{"formula": "mu-Ta7Fe6", "xc": "DFT-r2SCAN", "D_calc [g/cc]": 13.80, "formation energy with respect to competing phases [meV/atom]": -6, "cohesive energy E_c [eV atom⁻¹]": 6.53, "density of states at the Fermi energy [per eV per atom]": 0.72}